Calculated properties

r2SCAN+rVV10 run on perovskite-type SrZrO3 in which hafnium replaces 2 of the zirconium atoms in 8 formula units, stress-free P21/m structure, one SQS configuration (remark: not checked against measurements) finished: ECN of Hf = 6, max. Hf displacement from ideal site = 0.00 Å, average Zr bond length = 2.096 Å, minimum first-shell bond length R_min of Zr = 2.091 Å, ECN of Zr = 6, max. Zr displacement from ideal site = 0.00 Å
r2SCAN+rVV10 run on magnesium and hafnium co-doped Al0.75Sc0.25N, rocksalt phase, at 4.17% and 4.17% of the cation sites, respectively, unstressed, disorder represented by a single Al32Sc12Hf2Mg2N48 quasirandom cell finished: effective coordination number (ECN) of Hf = 5.9, average bond length of Hf = 2.139 Å, effective coordination number (ECN) of N = 5.8, average bond length of N = 2.093 Å